DFT results

rev-vdW-DF2 run on MgZnCl4 (P-4m2), Au substituting for Mg, 1 in 4 finished: substitution energy = 5.70 eV
MACE-MPA-0 (machine-learned potential) run on TaNbC2 (No. 156), Sn substituting for Ta (SnTa), site fraction 1/9 finished: substitution energy = 3.54 eV
GGA-PBE run on InGaAl2N4 (No. 111), Sn substituting for Ga (SnGa), +1% (001) epitaxial strain, dopant fraction 1/4 (remark: doubtful: it includes the strain energy of another functional's geometry) finished: substitution energy = 2.37 eV
r2SCAN+D3(BJ) run on mercury selenide (No. 154), Zn substituting for Hg (ZnHg), site fraction 1/12 finished: substitution energy = -0.67 eV